When a surface O atom (bonded to Zr, and to Al of the adsorbate; accepting an H bond from O; 0.3 Å above the adsorbate-free surface's top heavy atom) beside the adsorbed product of the step O-H* + AlMe2Cl → O-AlMeCl* + CH4 on OH-terminated m-ZrO₂(-111) (4.5 bridging OH nm⁻²) (coverage 0.75 per nm²) is calculated with r2SCAN+rVV10 (remark: the product may have lower forms), the length of the O–Zr bond is 1.98 angstrom, the oxygen–aluminum bond distance to the adsorbate is 1.73 angstrom and the hydrogen-bond distance to the H of the donor O–H group is 2.13 angstrom.